With PBEsol, we obtain for randomly placed B atoms on N sites in TiN (Fm-3m) (2.9 per 100 lattice sites, or 6% of the N sites) a smallest nearest-neighbour separation between boron atoms of 2.97 Å, a d_min(B–N) of 2.98 Å, a d_min(B–Ti) of 2.12 Å, a smallest nearest-neighbour separation between nitrogen atoms of 2.94 Å, a d_min(N–Ti) of 2.08 Å and a smallest nearest-neighbour separation between titanium atoms of 2.94 Å.